DFT results

h-BN (P63/mmc, no. 194), B_{N}–Va_{N} complex, at the measured lattice, charge 0, spin 1/2, about Cs symmetry, nucleus: B with 2 N at 1.44 to 1.47 Å and 1 B at 1.63 Å, 1.63 Å from the atom with the most spin; DD-PBE0 on HSE06 geometries; ¹¹B isotropic HFCC -12.5 MHz; b(¹¹B) (A∥ = a + 2b) 3.14 MHz; ¹¹B quadrupolar coupling constant CQ 4.41 MHz; N↑ − N↓ in the atom's Voronoi cell 0.059 electrons